First-principles data

| Crystal | Space group | Case | Method | Band gap of the HSE06 run from which G0W0 starts [eV] |
|---|---|---|---|---|
| MnCdO$_{2}$ | C2/m | start: HSE06 | DFT (HSE06) | 1.14 |
| CrMgF$_{6}$ | R$\bar{3}$ | - | DFT (HSE06) | 3.14 |
| Li3Cu2FeO6 | C2/m | start: HSE06 | DFT (HSE06) | 1.82 |
| O3-type CrNaO$_{2}$ | - | start: HSE06 | DFT (HSE06) | 4.91 |
| Mn3O4 | I41/amd | - | DFT (HSE06) | 2.76 |
| tetragonal V$_{2}$MnO$_{4}$ | I4$_{1}$/a | start: HSE06 | DFT (HSE06) | 2.81 |
| Al$_{2}$MnO$_{4}$ spinel | - | start: HSE06 | DFT (HSE06) | 4.58 |
| Fe2O(PO4) | I41md | start: HSE06 | DFT (HSE06) | 1.03 |
| rhombohedral double perovskite MnNiLa$_{2}$O$_{6}$ | - | start: HSE06 | DFT (HSE06) | 2.76 |
| CdFeF4 | C2/c | start: HSE06 | DFT (HSE06) | 2.06 |
| BeFe$_{2}$SO$_{4}$F$_{4}$ | Amm2 | start: HSE06 | DFT (HSE06) | 4.15 |
| Al$_{2}$Fe$_{3}$CoO$_{8}$ | Imm2 | start: HSE06 | DFT (HSE06) | 1.27 |
| NiF3 | R-3 | - | DFT (HSE06) | 2.41 |
| NiAgF$_{3}$ | P$\bar{3}$1m | start: HSE06 | DFT (HSE06) | 3.68 |
| NiO$_{3}$H$_{3}$ | R3 | start: HSE06 | DFT (HSE06) | 2.18 |
| InNiF$_{3}$ | Pm$\bar{3}$m | start: HSE06 | DFT (HSE06) | 3.05 |
| chalcopyrite-type FeAgS$_{2}$ | - | - | DFT (HSE06) | 1.87 |
| VFeO$_{3}$ | R$\bar{3}$ | start: HSE06 | DFT (HSE06) | 1.65 |
| cotunnite-type MnF2 | Pnma | - | DFT (HSE06) | 5.38 |
| cubic perovskite CoRbF$_{3}$ | - | - | DFT (HSE06) | 5.12 |
| Mn$_{2}$La$_{2}$O$_{2}$S$_{3}$ | I$\bar{4}$m2 | start: HSE06 | DFT (HSE06) | 3.51 |
| rutile-type VF$_{2}$ | - | - | DFT (HSE06) | 3.57 |
| rock-salt MnO | Fm$\bar{3}$m | - | DFT (HSE06) | 2.89 |
| VInF$_{3}$ | Pm$\bar{3}$m | start: HSE06 | DFT (HSE06) | 2.27 |
| Fe$_{2}$MnLiO$_{4}$ | P$\bar{1}$ | start: HSE06 | DFT (HSE06) | 1.03 |
| MnNiS$_{2}$ | R$\bar{3}$m | start: HSE06 | DFT (HSE06) | 1.44 |
| FeCsO$_{2}$ | Fd$\bar{3}$m | - | DFT (HSE06) | 4.96 |
| CdCl2-type NiI$_{2}$ | R$\bar{3}$m | start: HSE06 | DFT (HSE06) | 2.40 |
| FeF3 | Pm-3m | - | DFT (HSE06) | 5.57 |
| SnMn$_{2}$Li$_{3}$As | P4mm | start: HSE06 | DFT (HSE06) | 0.38 |